Simulation summary

gaseous SO2F2⁻, doublet, anion of: sulfuryl fluoride
functional: ωB97X-D3(BJ)
net atomic charge of sulfur in the Hirshfeld scheme: 0.39 e
q_Hirshfeld per O atom: -0.38 e
q_Hirshfeld per F atom: -0.31 e
Hirshfeld spin population on the S atom: 0.42
Hirshfeld spin population per O atom: 0.09
Hirshfeld spin population per F atom: 0.20

gaseous SF3Cl⁺, doublet, in loosely held pieces, cation of: chlorotrifluorosulfur
functional: ωB97X-D3(BJ)
net atomic charge of sulfur in the Hirshfeld scheme: 0.73 e
q_Hirshfeld per F atom: 0.05 e
net atomic charge of chlorine in the Hirshfeld scheme: 0.13 e
Hirshfeld spin population on the S atom: 0.00
Hirshfeld spin population per F atom: 0.00
Hirshfeld spin population on the Cl atom: 1.00